DFT results

Rh3Ni (Pm-3m); v2-sregTM (remark: doubtful); average band velocity magnitude at EF 4.147 10⁵ m/s
SrPdNiGa5(010) (Imm2), 17.8 Å thick film; vdW-DF3-opt1 (remark: doubtful: it includes the strain energy of another functional's geometry); surface energy per unit area 1.2 J/m^2
Pt6Ni2Al, (001) surface slab, thickness ≈ 8 Å, indices referred to the ordered cell, Pd substituted for the outermost Pt; PBEsol; net magnetization 0.1 μB/atom
Ga8Te4SeS3 (Pm), neutral Ga vacancy (site 7 of 8), 32-atom cell, from the pure elements; r2SCAN+D4+SOC (remark: doubtful: it includes the strain energy of another functional's geometry); ΔEf 2.0 eV
Nb5W (Cmmm); r2SCAN+SOC; density of states within about 0.4 eV of the Fermi energy 1.171 states/eV per atom
Co2Pd7Ni5 (P3m1); EAM (force field); polycrystalline shear modulus in the Voigt-Reuss-Hill approximation 50.08 GPa; E_Hill 135.8 GPa; C11 243.7 GPa; C12 142.3 GPa; C13 102.4 GPa; C33 241.3 GPa
BaSr3Zn2 (P4mm), (110) surface, 11.1 Å film; PBEsol (remark: doubtful); density of states within about 0.2 eV of the Fermi energy 1.069 states/eV per atom
Co4Ni2Al9 (R3); PET-OMat-S (machine-learned potential); mean atomic volume 14 Å^3/atom
RuWO5 (Pmma), neutral missing O atom (next to 2 Ru), calculated in a cell of 28 atoms; PBEsol; density of states within about 0.4 eV of the Fermi energy 0.341 states/eV per atom
Ti2NbSn (Cmcm), (110) surface, 10.4 Å film; r2SCAN; mean nearest-neighbor separation 2.743 angstrom; height difference between the highest and lowest nuclei in the film 8.969 angstrom; separation of the closest pair of atoms 2.666 angstrom
SrPbTi2O6 (P-1), neutral Li interstitial defect, calculated in a cell of 40 atoms; r2SCAN; greatest distance moved by any host atom 0.384 angstrom
Be2HgZnTe2Se2 (Cm); r2SCAN; hole conductivity effective mass (directional harmonic mean) 0.326 m0; E_mix (ref. Be2HgZnTe4 and Be2HgZnSe4, both P3m1) 22.82 meV per atom
SrAl12 (I4/mmm), neutral missing Al atom (site 3 of 3), calculated in a cell of 52 atoms; rev-vdW-DF2; density of states within about 0.4 eV of the Fermi energy 0.414 states/eV per atom
Ti5Si3 (P63/mcm), Na substituting for Si, 1 in 12; r2SCAN; energy of substitution 5.8 eV
cubic BaSnO3 (Pm-3m); HSE06; median optical transition energy 10.45 eV
PdAgF4(100) (C2/m), 7.1 Å thick film; HSE06; density of states within about 0.2 eV of the Fermi energy 0.107 states/eV per atom
Sc2ZrGa2(100) (P4/mbm), 11.4 Å thick film; HSE06 (remark: doubtful: it includes the strain energy of another functional's geometry); surface energy per unit area 1.7 J/m^2
Na2ThF6 (P-31m), neutral Na interstitial, supercell size: 27 atoms, reference: pure elements; SevenNet-0 (machine-learned potential); ΔEf -0.4 eV
Sr3VPO8 (R3m); PET-OMAD-S (machine-learned potential); mean atomic volume 13 Å^3/atom
InGa3AlSb5 (P1), neutral missing Sb atom (next to 1 Al and 3 Ga), supercell size: 30 atoms, reference: pure elements; TM (remark: doubtful: it includes the strain energy of another functional's geometry); ΔEf 3.0 eV
Fe4Ni(10-11) (R-3m), 4.2 Å thick film; r2SCAN; surface energy per unit area 2.4 J/m^2
Mg2ScZn(100) (I4/mmm), 4.5 Å thick film; LDA; work function Φ 3.8 eV
W3MoC4 (Imm2); PBEsol; density of states within about 0.2 eV of the Fermi energy 0.163 states/eV per atom; polycrystalline shear modulus in the Voigt-Reuss-Hill approximation 287.2 GPa; E_Hill 695.1 GPa; Poisson's ratio (Hill) 0.210; polycrystalline longitudinal elastic wave velocity vl 7.457 km/s; transverse wave speed cT in a polycrystalline solid 4.517 km/s
LaAgZn2(110) (Fm-3m), 9.7 Å thick film; HISS; density of states within about 0.2 eV of the Fermi energy 0.634 states/eV per atom
Tl2ReBr6 (C2/m); rVV10 (remark: not the ground state; without LO-TO splitting); maximum zone-center phonon frequency (no LO-TO splitting) 206 cm-1
Nb2RhS6 (C2/m), two-dimensional structure, 1-layer; r2SCAN+SOC (remark: doubtful); work function Φ 6.1 eV
Mg3RhPd2Ga3 (P-62m), Cd at the Mg position, substituted fraction x = 1/9; HISS; density of states within about 0.4 eV of the Fermi energy 0.308 states/eV per atom
LT-TiPtGe, Mo at the Ti position, substituted fraction x = 1/8; OFR2; calculated widest band gap in the vicinity of the Fermi level 0.572 eV; calculated E_LUMO − E_HOMO 0.111 eV
Sc2NiIn2Sn4 (Cmmm); HSE06; density of states within about 0.2 eV of the Fermi energy 0.447 states/eV per atom
La2Pt3PdSn2 (P3m1); r2SCAN; cell length a 4.615 angstrom; unit-cell edge length c 9.615 angstrom
Y3Au2Ag3(10-10) (P-62m), 6.4 Å thick film; TM; work function Φ 3.4 eV
InAl3P2Sb2(11-20) (R3m), 8.4 Å thick film; HSE06; calculated band gap 1.6 eV